CeMg(PO4)2 (I-4m2) was studied in r2SCAN+rVV10, where its average volume per atom equals 11 Å³ per atom.
Within Boltzmann equation in r2SCAN+U, with V's mass set to 10, Ca2VO3 (C2/m) (temperature: 300, mass of: V, mass: 10.0) (remark: without scattering by spins) is found to have a κ_ph along b (300 K, Peierls–Boltzmann equation, r²SCAN+U, mass substitution on one element) of 21.00 W/m·K and a lattice thermal conductivity along the c axis at room temperature (BTE, r2SCAN+U, one element's mass altered) of 20.78 W/m·K.
Within r2SCAN+U, harmonic, Magnéli phase V7O13 is found to have a minimum phonon frequency over cell-doubling q-points calculated with r2SCAN+U (negative values indicate imaginary modes) of -240 cm^-1, a highest zone-centre mode frequency from r²SCAN+U, neglecting LO–TO splitting of 763 cm^-1, a frequency of the most unstable phonon mode from r²SCAN+U (negative, or 0 if all modes are stable) of -240 cm^-1, a softest zone-centre optic mode frequency (r²SCAN+U, negative when imaginary) of -175 cm^-1 and a highest r2SCAN+U phonon frequency of 773 cm^-1.
Within DFT-r2SCAN, CoYGe2 (Cmcm) is found to have an average volume per atom of 18 Å³ per atom.
Al16Rh7Ti6 (Fm-3m) was studied in DFT-r2SCAN (remark: the magnetic order is undecided), where its magnetic moment per atom equals 0.0 μB/atom.
BaSr2AlO4F (I4/mcm) (temperature: 600, bands: hse06, doping: 19) was studied in Boltzmann transport at a constant relaxation time (r2SCAN's bands fitted to HSE06's, with spin-orbit coupling), where its thermopower at 600 K for 10¹⁹ cm⁻³ hole doping within the constant scattering time approximation equals 551 μV/K, its hole conductivity effective mass at 600 K and a carrier concentration of 10¹⁹ cm⁻³ equals 2.29 m_e, its N_v*K* for 10¹⁹ holes/cm³ at T = 600 K equals 2.0, its (S²σ)_max for hole doping (CRTA, τ = 10 fs, T = 600 K) equals 30.1 μW/(cm K²), its peak thermoelectric power factor (PF) for holes along the most favourable axis at 600 K with a constant relaxation time of 10 fs equals 30.9 μW/(cm K²) and its ratio of the maximum p-type power factor along the best axis to the worst-axis power factor at the same carrier concentration and 600 K equals 1.1.
ordered Mg0.5Cd0.5Te (I-42d) (temperature: 300, mass of: Cd, mass: 200.6) was studied in Boltzmann equation in r2SCAN, with Cd's mass set to 200.6, where its average lattice thermal conductivity at room temperature (BTE, r2SCAN) with the atomic mass of one element changed equals 3.42 W/m·K, its maximum directional κ_L at room temperature from the r2SCAN phonon Boltzmann transport equation with one element's mass modified equals 3.45 W/m·K, its lowest directional κ_L at room temperature (r2SCAN, phonon BTE, mass of one element altered) equals 3.36 W/m·K, its κ_lat anisotropy ratio (max/min) at room temperature from the r2SCAN phonon BTE with mass substitution on a single element equals 1.03, its r2SCAN BTE isotope-pure κ_ph at room temperature, averaged over directions, with one element assigned a different mass equals 3.48 W/m·K and its mean phonon Γ/ω at room temperature (r2SCAN BTE, atomic mass of one species altered) equals 1.36 %.
Ti8C3N4 (C2/m) was studied in r2SCAN+rVV10, for the best-conducting or the mean polarisation (remark: above a zero of ε1 at 2.32 eV that is too damped to count), where its lowest plasmon energy for the most conductive or the average polarisation equals 12.43 eV.